With r2SCAN, we obtain for cubic ThIrSb (thorium iridium antimonide) (F-43m, #216) an average volume per atom of 25.5 A^3/atom. Calculations on monoclinic Pt2VO6 (platinum vanadium oxide) (C2/m, #12) with r2SCAN+U yield an average volume per atom of 10.9 A^3/atom. Calculations on trigonal Sc3As2Te (P-3m1, #164) with PBEsol yield an average volume per atom of 21.3 A^3/atom. Calculations on Sc2AlB6 (P6/mmm) with r2SCAN yield an average volume per atom of 9.4 A^3/atom. With r2SCAN, we obtain for hexagonal TaAlB4 (tantalum aluminum boride) (P6/mmm, #191) an average volume per atom of 8.8 A^3/atom. Calculations on orthorhombic NaLiC12 (sodium lithium carbide) (Pmmm, #47) with r2SCAN yield an average volume per atom of 9.6 A^3/atom. With r2SCAN, we obtain for orthorhombic TaMoB2 (tantalum molybdenum boride) (Amm2, #38) an average volume per atom of 10.8 A^3/atom. Calculations on tetragonal K3Co8Te8 (potassium cobalt telluride) (P4/mmm, #123) with r2SCAN yield an average volume per atom of 26.6 A^3/atom.